Computed values

Formula	Case	Functional	Bond distance of the new C–Hf bond in the final state [Å]
HfF<sub>4</sub>(100)	ligand transfer F* + Zn(CH3)2 → CH3* + ZnF(CH3), which hands CH3 to a top Hf atom (originally bonded to 6 F), simulation cell with a 1.52 nm² cross-section parallel to the surface	r²SCAN+rVV10	2.16